## cubic Mg₃InN (Pm3̄m), (100) surface
BEEF-vdW, on RPBE's structures results
Cl adsorption energy (BEEF-vdW): -2.41 eV

## tetragonal VMo₄Si₃ (I4/mcm), (110) surface, slab: large
BEEF-vdW, on RPBE's structures results
Cl adsorption energy (BEEF-vdW): -1.68 eV

## monoclinic Ti₇Sn₄ (Pm), (101̄) surface, slab: large
BEEF-vdW, on RPBE's structures results
Cl adsorption energy (BEEF-vdW): -2.76 eV
ΔE_OH* (BEEF-vdW): -2.35 eV
difference in adsorption energies (Cl minus OH) at the BEEF-vdW level: -0.41 eV

## orthorhombic YNiAl₄ (Cmcm), (010) surface, slab: large
BEEF-vdW, on RPBE's structures results
Cl adsorption energy (BEEF-vdW): -2.14 eV

## monoclinic Mg₇In₄ (C2/m), (112) surface, slab: large
BEEF-vdW, on RPBE's structures results
Cl adsorption energy (BEEF-vdW): -2.03 eV

## trigonal NiCuSb₂ (P3̄m1), (0001) surface, slab: large
BEEF-vdW, on RPBE's structures results
Cl adsorption energy (BEEF-vdW): -1.34 eV
ΔE_OH* (BEEF-vdW): -0.29 eV
difference in adsorption energies (Cl minus OH) at the BEEF-vdW level: -1.05 eV

## Mg4Hg3In (Pmmm), (010) surface, slab: large
BEEF-vdW, on RPBE's structures results
remark: relaxed again to a volume 9% larger than its try's
Cl adsorption energy (BEEF-vdW): -1.79 eV
ΔE_OH* (BEEF-vdW): -1.40 eV
difference in adsorption energies (Cl minus OH) at the BEEF-vdW level: -0.391 eV